Compound  Space group  Case  Method  Remark  Result
bare (100) face of TiN  -  reaction Ru(chd)(CO)3 → Ru(chd)(CO)2* + CO* (Ru(chd)(CO)3 = tricarbonyl(1,3-cyclohexadiene)ruthenium) at a full inhibitor layer of pyridine (bound by pyridine → C5H4N* + ½ H2; 4.5 per nm²), less one molecule per cell,, 1.78 nm² surface unit cell, gas-phase pressure of 10 Pa  transition-state theory on rev-vdW-DF2//r2SCAN+rVV10  not checked against measurements; the product can fall back, so it assumes a further step that takes 1 s; with estimated vibrations  log10 of the net rate per site in s⁻¹, ignoring competing reactions (150 °C) -19.3; log10 of the net rate per site in s⁻¹, ignoring competing reactions (250 °C) -18.5; log10 of the net rate per site in s⁻¹, ignoring competing reactions (350 °C) -17.9
gaseous CH3CHCHCH2  -  -  ωB97M-V//ωB97X-D3(BJ)  not checked against measurements  adiabatic electron affinity 0.44 eV
pristine W(110)  -  reaction C6H13S* → C6H13* + S* at a full inhibitor layer of hexanethiol (bound by HexSH → C6H13S* + ½ H2; 6.1 per nm²), slab cell with a surface area of 1.48 nm²  RPBE//r2SCAN+rVV10  r2SCAN+rVV10 missed its lab check on layers' densities and losses; the reference surface relaxed to a lower form  activation barrier 0.61 eV
rutile TiO2  -  (001) film strained 50% of the way to the lattice of MoO2, space group I-4, the ideal rutile cell's axes a ≤ b, single domain at 0 K and fixed strain  LDA  the same calculation in r2SCAN+rVV10 missed its lab check; the field probably drives it into or near another form; undoped rutile TiO2 comes out much too soft  permittivity between fields of ±1 MV/cm (normal to the film) 453; polarization induced by 1 MV/cm (normal to the film) 40.02 μC/cm²; energy density stored at 1 MV/cm (normal to the film) 25.82 J/cm³
bare Cu2O(111)  -  ordered monolayer of the carboxylic acid C3H6O2 (R-COOH → RCOO* + H*, R = ethyl, H* on a surface anion), 4.84 molecules per nm², 3 per cell  BEEF-vdW on rev-vdW-DF2 geometries  this kind of calculation missed its lab check; such changes were mostly too negative; a non-stoichiometric surface may be more stable; not every molecule is bonded to the surface; protons moved, so the layer isn't quite the equation's product; includes a rearrangement of the surface  change in work function on coating (the step in the vacuum level, with no band bending) -1.03 eV
clean copper (100) surface  -  ordered monolayer of the phosphonic acid C11H25O3P (R-PO(OH)2 → RPO3H* + ½ H2, R = undecyl), 1-molecule cell, 3.94 molecules/nm²  rev-vdW-DF2  -  number of gauche bonds in the tails 0 per cell; mean number of bonds to the surface 3 per molecule; mean bond length from the molecule's O to the surface's Cu 2.12 Å
OH-terminated amorphous SiO₂ (4.1 OH nm⁻²)  -  reaction [C2F3O2]* + MoO2Cl2 → Cl* + [C2F3O2]MoO2Cl at a full inhibitor layer of CF3COOH (bound by CF3COOH + OH* → C2O2F3* + H2O; 3.4 per nm²), less one molecule per cell,, 1.45 nm² surface unit cell, gas-phase pressure of 10 Pa  transition-state theory on HSE06-D3(BJ)//r2SCAN+rVV10  not checked against measurements; an unconfirmed saddle; one patch of a glass that a learned potential made; the slab has a lower form; with estimated vibrations  log10 of the net rate per site in s⁻¹, ignoring competing reactions (250 °C) -9.8; log10 of the net rate per site in s⁻¹, ignoring competing reactions (400 °C) -7.9; log10 of the net rate per site in s⁻¹, ignoring competing reactions (550 °C) -6.6
CoH(PF₃)₄(g)/AlH(CH₃)₂(g) process that deposits one formula unit of solid CoAl and evolves 4 PF₃(g) and 2 CH₄(g)  -  -  optB88-vdW//rev-vdW-DF2  this method missed its lab check, putting depositions too far uphill  electronic reaction energy -0.80 eV; reaction free energy with each gas at 1 bar (200 °C) -3.47 eV; reaction free energy with each gas at 1 bar (300 °C) -4.01 eV; reaction free energy with each gas at 1 bar (400 °C) -4.53 eV
4H-silicon carbide  -  defect pair of a F dopant on a C site and an O interstitial defect, 4H polytype, charge 0, spin 1/2, on the quasi-cubic site of C, about Cs symmetry, nucleus: Si with 4 C at 1.87 to 1.90 Å, 3.06 Å from the atom with the most spin  HSE06  probably depends on the cell's size; the isotropic part lacks core polarization  principal ²⁹Si hyperfine value (smallest in size) -22.2 MHz; principal ²⁹Si hyperfine value (middle in size) -22.7 MHz; principal ²⁹Si hyperfine value (largest in size) -28.1 MHz
Sc3Cu4Ge4  Immm  r2SCAN structure, axes a < b < c  r2SCAN + SOC + Boltzmann transport with a constant mean free path  the same calculation in r2SCAN missed its lab check; so anisotropic that a polycrystal's value can lie far from the mean  apparent carrier density from the size of the mean Hall coefficient at 295 K 0.749 ×10²² cm⁻³; Hall mobility at 295 K per nm of mean free path 2.81 cm²/(V s)
pseudomorphic Rh on Pd(111)  -  -  r2SCAN+rVV10  this method missed its lab check on wetting; the program warned about an electronic state; the slab's magnetism may be an artefact  energy per atom to add monolayer 1 from the unstrained bulk metal (negative if it wets) 0.40 eV; energy per atom to add monolayer 2 from the unstrained bulk metal 0.03 eV; energy per atom to add monolayer 3 from the unstrained bulk metal 0.07 eV; change in surface energy from the first monolayer, against the bulk metal 0.98 J/m²; binding energy per atom of the first monolayer against free atoms (positive if bound) 5.39 eV; energy per atom to bury the first monolayer under the substrate's top layer -0.26 eV
Ru(0001) with adsorbed CCHCHC(C)C  -  -  r2SCAN+rVV10//rev-vdW-DF2  the same calculation in rev-vdW-DF2 missed its lab check  formation energy (against CH4(g) and H2(g)) 7.13 eV
HI* + O* → OH* + I* on NiSi (111), mixed Ni–Si terminated surface  -  -  optB88-vdW//rev-vdW-DF2  the same calculation in rev-vdW-DF2 missed its lab check  activation barrier from the separately adsorbed reactants 0.09 eV
AlCl₃ on clean monoclinic ZrO₂(001)  -  non-dissociative adsorption, θ = 0.93 nm⁻²  rev-vdW-DF2//r2SCAN+rVV10  not checked against measurements; counts from the monomer, though the vapour can be largely dimers; the surface is metastable, as it has a lower form; at best metastable, as a reacted form is lower in r2SCAN+rVV10  adsorption energy (negative if bound) -3.12 eV
gaseous BeO⁺  -  doublet, cation of: beryllium monoxide  ωB97X-D3(BJ)  -  Be-O distance 1.427 Å
an isolated pair of neutral He and Te atoms  -  lowest electronic state found, spin-unrestricted  scalar-relativistic r2SCAN  -  expectation value of S² (0.35 Å apart) 0.00; expectation value of S² (0.4 Å apart) 0.00; expectation value of S² (0.45 Å apart) 0.00; expectation value of S² (0.5 Å apart) 0.00; expectation value of S² (0.6 Å apart) 0.00; expectation value of S² (0.7 Å apart) 0.00
gas-phase dissociative electron attachment e⁻ + In(NMe2)3 → In(NMe2)2 + NMe2⁻  -  -  r2SCAN-D4//ωB97X-D3(BJ)  not checked against measurements  thermochemical threshold energy at 0 K 1.49 eV
GaN(0001) slab with a mixed top termination of 75% Ga–OH and 25% Ga–H₂O  -  -  HSE06 ΔSCF on r2SCAN+rVV10 geometries  its lab check passed, but had no case like this; the slab has an unscreened polarization field; the surface is metastable, as it has a lower form; its calibration, in a metal, may not carry over  core-level Ga 2p3/2 binding energy (interior line, about 6 Å deep, from the vacuum level, calibrated to one measured line) 1122.35 eV
isolated slab with 6 metal-atom layers built from bulk P42/nmc Hf₀.₅Zr₀.₅O₂ in the (001) orientation  -  indexed using lattice parameters 3.6, 3.6 and 5.2 Å, alternating planes of hafnium and zirconium, uptake of 2 HF per 26 Å² cell on each face  PBEsol on r2SCAN+rVV10 geometries  not checked against measurements  energy of the crystal that it was cut from relative to the bulk monoclinic (P21/c) phase 106.7 meV per cation
Si(100)-(2×1):OH,H with one OH and one H per dimer and the OH groups aligned along one side of the row  -  reaction O-H* + O-HfCl3* → (O)2HfCl2* + HCl (later ligand exchange; following O-H* + HfCl4 → O-HfCl3* + HCl; the grafted Hf is bonded to one O and one OH of the surface), lateral cell area of 1.18 nm²  HSE06-D3(BJ)//r2SCAN+rVV10  not checked against measurements  reaction energy (to the separated products) 0.81 eV; reaction energy (to the adsorbed products, before desorption) 0.34 eV; desorption energy of the gaseous product 0.47 eV
fluorinated m-HfO₂(-111) slab with F coverage of 18.3 nm⁻²  -  one impact of a neutral 35 eV Ar atom, incident along the normal, aimed at a point 0.1 Å from the middle of the widest gap between the top atoms, on a line that passes 1.73 Å from F 1.0 Å above the top and 1.85 Å from F 0.3 Å above the top, slab at 0 K, depths below the host's highest atom, negative above it  r2SCAN molecular dynamics  one trajectory, not a mean  distance from the projectile to its nearest atom (at 1 fs) 3.41 Å; distance from the projectile to its nearest atom (at 6 fs) 2.87 Å; distance from the projectile to its nearest atom (at 11 fs) 2.39 Å; distance from the projectile to its nearest atom (at 16.1 fs) 2.04 Å; distance from the projectile to its nearest atom (at 21.5 fs) 1.84 Å; distance from the projectile to its nearest atom (at 26.7 fs) 1.53 Å
β-Si₃N₄(0001) functionalized with NH₂ at 6.0/nm² and NH at 6.0/nm²  -  band of the Si-N stretch of NH2 bonded to Si (mixed with the motion of the slab's own bonds; one mode per cell) at the reacting site before the step Mo(CO)6 → Mo(CO)5* + CO, A_cell = 1.5 nm²  r2SCAN+rVV10  not checked against measurements  infrared intensity (per cell, field normal to the surface) 21 km/mol
gas-phase dissociation BCl(OMe) → B(OMe) + Cl  -  -  r2SCAN-D4//ωB97X-D3(BJ)  not checked against measurements  bond dissociation energy at 0 K 3.53 eV
the gas-phase dissociative ionization e⁻ + SnMe(OMe)2 → SnMe(OMe)⁺ + OCH3 + 2 e⁻  -  -  r2SCAN-D4//ωB97X-D3(BJ)  not checked against measurements  thermochemical threshold energy at 0 K 9.71 eV